| Compound | Symmetry | Theory | Result |
|---|---|---|---|
| LiCeZrS4 | Imma, #74 | DFT-r2SCAN | N(EF) 0.31 per eV per atom |
| Mg2Cu2SbAs | Pm, #6 | DFT-r2SCAN | maximum ρλ over the transport axes 143 ×10⁻¹⁶ Ω m² |
| CsPaSb2 | R-3m | DFT-HSE06 | calculated minimum direct band gap 1.56 eV; calculated band gap including spin-orbit coupling 1.12 eV; calculated Eg^dir (with SOC) 1.47 eV |
| BaSrCdSb2 | Cmc21, #36 | r²SCAN+rVV10 | EFG tensor eigenvalue Vzz for Ba 5.42 ×10²¹ V/m²; Ba quadrupolar asymmetry parameter ηQ 0.24; modulus of the barium nuclear quadrupole coupling e²Qq/h 30.9 MHz; highest NQR transition frequency for Ba 15.6 MHz; EFG tensor eigenvalue Vzz for Sr 2.49 ×10²¹ V/m²; Sr quadrupolar asymmetry parameter ηQ 0.17 |
| KAmAsS4 | P21/m, #11 | r²SCAN+rVV10 | minimum arsenic–sulfur bond distance d_min 2.17 Å; minimum americium–sulfur bond distance d_min 2.92 Å; minimum potassium–sulfur bond distance d_min 3.20 Å |
| LiSbO2 | P21/c, #14 | DFT-HSE06 | calculated electronic band gap 4.2 eV |
| Rb2ZrH6 | Ama2 | DFT-r2SCAN | Bader volume averaged over Rb sites 26.0 Å^3; Bader volume averaged over Zr sites 13.5 Å^3; Bader volume averaged over H sites 11.0 Å^3 |
| Sc3Bi2Se | Fddd, #70 | DFT-r2SCAN | 3d-projected local density of states at the Fermi level per eV per scandium atom 0.75; 6s-projected local density of states at the Fermi level per eV per bismuth atom 0.003; 6p-projected local density of states at the Fermi level per eV per bismuth atom 0.095; 4p-projected local density of states at the Fermi level per eV per selenium atom 0.040 |
| Au2Zn4Sn | P42/mnm, #136 | DFT-r2SCAN | plasma energy 5.65 eV; root-mean-square Fermi velocity 8.32 ×10⁵ m/s; λ × ρ0 13.9 ×10⁻¹⁶ Ω m²; ωp,min 5.54 eV; maximum Drude plasma frequency 5.87 eV; ρλ product along the best axis 12.9 ×10⁻¹⁶ Ω m² |
| Li2AmF6 | P-31m, #162 | DFT-r2SCAN | minimum lithium–fluorine bond distance d_min 2.00 Å; minimum americium–fluorine bond distance d_min 2.16 Å |
| K2Na3Pb | R-3m, #166 | DFT-r2SCAN | ε′(633 nm) -7.0; imaginary permittivity ε″ at 633 nm 9.3 |
| Gd2HfO5 | Cmcm | DFT-r2SCAN | magnetization M 0.0 μB/atom |